DFT results

copper cobalt nickel sulfide CuCoNiS4 (Imma, #74), neutral Cu vacancy (V_Cu), supercell of 28 atoms by HSE06 → electronic density of states near the Fermi level (within about 0.4 eV) 0.175 states/eV per atom
Pt12GaSn3 (P4/mmm), neutral Sn-on-Pt antisite (site 2 of 5), 32-atom cell, from the pure elements by r²SCAN+SOC (remark: doubtful: it includes the strain energy of another functional's geometry) → defect formation enthalpy ΔH<sub>f</sub> 2.6 eV
(10-10)-oriented trigonal Rb<sub>2</sub>LiCrI<sub>6</sub> surface (P-3m1, #164), 6.8 Å film by PBEsol → surface formation energy 0.1 J/m^2
tetragonal BaFeSi<sub>3</sub> (I4mm, #107), neutral silicon vacancy defect (5-fold site), 25-atom cell, from the pure elements by vdW-DF2 (remark: doubtful: it includes the strain energy of another functional's geometry) → defect formation enthalpy ΔH<sub>f</sub> -0.2 eV
monoclinic Zn<sub>2</sub>SSe (Pm, #6), neutral sulfur antisite on the selenium site (site 3 of 3), 24-atom cell by r2SCAN → mean outward displacement of first-shell atoms from the defect site -0.076 Å, largest displacement magnitude among host-lattice atoms 0.094 Å
rhombohedral Li<sub>3</sub>CuCl<sub>4</sub> (R3m, #160), oxygen dopant on a chlorine site (site 4 of 4), 1 in 16 by r²SCAN+rVV10 → substitutional energy 0.9 eV
tetragonal AuAg<sub>2</sub> (I4/mmm, #139), platinum dopant on a silver site, 1 in 18 by MVS (remark: doubtful) → electronic density of states near the Fermi level (within about 0.4 eV) 0.238 states/eV per atom
NbZn2Al (P4/mmm) by PBEsol → electronic density of states near the Fermi level (within about 0.4 eV) 0.245 states/eV per atom
hexagonal ScRh<sub>3</sub>B<sub>4</sub> (P6<sub>3</sub>/m, #176), neutral rhodium vacancy defect, 32-atom cell, from the pure elements by mBEEF (remark: doubtful: it includes the strain energy of another functional's geometry) → defect formation enthalpy ΔH<sub>f</sub> 3.5 eV
L21 NbNi<sub>2</sub>Sn by PET-OMat-S (machine-learned potential) → E<sub>form</sub> -0.2 eV per atom
monoclinic In<sub>3</sub>Ga<sub>2</sub>As<sub>4</sub>Sb (Cm, #8) by GW (G0W0@r²SCAN) → computed widest DOS gap near the Fermi level E<sub>F</sub> 0.411 eV, computed energy gap between occupied and unoccupied states 0.411 eV
tetragonal Hf<sub>3</sub>Fe<sub>2</sub>Cu (P4/mmm, #123) by r2SCAN → electronic density of states near the Fermi level (within about 0.4 eV) 0.531 states/eV per atom
tetragonal Sn<sub>6</sub>SiO<sub>8</sub> (I-4m2, #119), gallium dopant on a tin site, 1 in 12 by HSE06 → computed widest DOS gap near the Fermi level E<sub>F</sub> 1.071 eV, computed energy gap between occupied and unoccupied states 1.071 eV, total magnetic moment per cell 1 μ_B, highest spin magnetic moment among all atomic sites 0.152 μ_B
(100)-oriented tetragonal BaPt<sub>2</sub>Al<sub>2</sub> surface (P4/nmm, #129), 4.4 Å film by r2SCAN → workfunction 3.0 eV
(010)-oriented orthorhombic CaLa<sub>2</sub>Zn surface (Immm, #71), 10.8 Å film by PBEsol → surface formation energy 0.7 J/m^2
tetragonal gadolinium oxytelluride (I4/mmm, #139) by HSE06 → computed E<sub>gap</sub> 1.8 eV
triclinic Ga<sub>4</sub>Al<sub>3</sub>Sb<sub>7</sub> (P1, #1), silicon dopant on an aluminum site (site 1 of 2), 1 in 6 by mBEEF (remark: doubtful: it includes the strain energy of another functional's geometry) → substitutional energy 1.8 eV
HfPtPd2 (I4/mmm), (100) surface, 9.9 Å film by HSE06 → computed E<sub>gap</sub> 0.0 eV
Sc3Rh2Ag (P4/mmm), (110) surface, 9.0 Å film by HSE06 → computed E<sub>gap</sub> 0.0 eV
tetragonal Y<sub>2</sub>RuCoSi<sub>2</sub> (P-4m2, #115), neutral hydrogen in an interstitial position, 24-atom cell, from the pure elements by PET-OMat-S (machine-learned potential) → defect formation enthalpy ΔH<sub>f</sub> -0.7 eV
monoclinic Pt<sub>3</sub>TeS<sub>2</sub>Se<sub>3</sub> (Cm, #8), two-dimensional crystal, 3 layers by r²SCAN+D3(BJ) (remark: doubtful) → ionization potential 4.7 eV
tetragonal B<sub>4</sub>P<sub>3</sub>Sb (I-42m, #121) by HSE06 → computed E<sub>gap</sub> 1.7 eV
tetragonal Hf<sub>4</sub>ZrC<sub>5</sub> (I4/mmm, #139), neutral hafnium interstitial, 50-atom cell, from the pure elements by PBEsol → defect formation enthalpy ΔH<sub>f</sub> 10.1 eV
(11-20)-oriented hexagonal Ti<sub>4</sub>GeC<sub>2</sub>Bi surface (P-6m2, #187), 7.9 Å film by r2SCAN → workfunction 3.8 eV
trigonal GaBAs<sub>2</sub> (P3m1, #156), cadmium dopant on a gallium site, 1 in 9 by r2SCAN (remark: doubtful: the k-points may have missed a band edge, or a crossing of bands) → computed widest DOS gap near the Fermi level E<sub>F</sub> 0.327 eV
MoCo2Ni (I-4m2), Fe substituting for Mo, 1 in 9 by MGGAC → electronic density of states near the Fermi level (within about 0.4 eV) 0.625 states/eV per atom, spin polarization P close to the Fermi level 5.01 %, total magnetic moment per cell 26.82 μ_B, highest spin magnetic moment among all atomic sites 3.129 μ_B
orthorhombic Ba<sub>2</sub>Mg<sub>4</sub>In<sub>3</sub>Ga (C222, #21), silver dopant on an indium site (5-fold site), 1 in 9 by SevenNet-0 (machine-learned potential) → substitutional energy 0.2 eV
hexagonal Ti<sub>4</sub>SnBiN<sub>2</sub> (P-6m2, #187) by MACE-MPA-0 (machine-learned potential) → single-crystal elastic constant C44 64.67 GPa, polycrystalline Poisson's ratio ν (Hill average) 0.261, polycrystalline longitudinal sound velocity 5.391 km s⁻¹, shear sound speed (polycrystalline) 3.065 km s⁻¹, Debye characteristic temperature from elastic data 411.4 K
monoclinic Y<sub>6</sub>PAs<sub>5</sub> (C2/m, #12), zirconium dopant on an yttrium site (site 1 of 2), 1 in 18 by r2SCAN → unit-cell parameter a 7.073 Å, lattice parameter b 12.26 Å, unit cell dimension c 7.073 Å, mean dopant–neighbour distance over the 6 closest atoms 2.802 Å, change in cell volume per atom -1.259 %
MgCdS2 (Pna21), (010) surface, 12.2 Å film by PBEsol → computed E<sub>gap</sub> 2.5 eV
monoclinic CsPdBr<sub>3</sub> (C2/c, #15) by r2SCAN → shortest interatomic contact 2.457 Å
CaPdNiP2, (100) film, about 8 Å thick, with Ba for the outermost Ca by PBEsol → electronic density of states near the Fermi level (within about 0.2 eV) 0.416 states/eV per atom